Calculated properties

calcium phosphide (CaP3) (space group C2/m), (100) facet, 7.9 Å thin film | HSE06 hybrid DFT (remark: doubtful: it includes the strain energy of another functional's geometry) | surface formation energy 1.08 J/m²
intermetallic FeRhCoGa (space group F-43m), (110) facet, 8.2 Å thin film | DFT (PBEsol) | surface formation energy 2.12 J/m²
Zr2S3 (space group C2/m), (010) surface, 5.4 Å film | r²SCAN+SOC (remark: doubtful: it includes the strain energy of another functional's geometry) | surface formation energy 0.68 J/m²
scandium platinum selenide (Sc6PtSe2) (space group P-62m), (10-10) facet, 12.9 Å thin film | optB88-vdW (remark: doubtful: it includes the strain energy of another functional's geometry) | surface formation energy 0.85 J/m²
intermetallic CoAuCu4Sn6 (space group P-3m1), (10-10) facet, 10.6 Å thin film | MACE-MPA-0 (machine-learned potential) | surface formation energy 0.66 J/m²
ruthenium boride (RuB) (space group P63/mmc), (10-10) facet, 7.4 Å thin film | r2SCAN meta-GGA | surface formation energy 2.26 J/m²
hafnium nickel selenide (Hf6NiSe2) (space group P-62m), (10-10) facet, 6.3 Å thin film | r2SCAN meta-GGA | surface formation energy 1.34 J/m²
intermetallic FeCoAl2 (space group Fm-3m), (110) facet, 4.0 Å thin film | HSE06 hybrid DFT (remark: doubtful: it includes the strain energy of another functional's geometry) | surface formation energy 1.34 J/m²
intermetallic Mn4CuAl5 (space group P4/mmm), (110) facet, 7.8 Å thin film | MACE-MPA-0 (machine-learned potential) | surface formation energy 1.69 J/m²
intermetallic TiPt3 (space group I4/mmm), (100) facet, 5.8 Å thin film | HSE06 hybrid DFT (remark: doubtful: it includes the strain energy of another functional's geometry) | surface formation energy 2.54 J/m²
gold tin antimonide (AuSnSb) (space group P213), (001) facet, 13.3 Å thin film | HSE06 hybrid DFT (remark: doubtful: it includes the strain energy of another functional's geometry) | surface formation energy 0.35 J/m²
Sc4HfAl2 (space group R-3m), (10-11) surface, 4.1 Å film | DFT (PBEsol) | surface formation energy 1.60 J/m²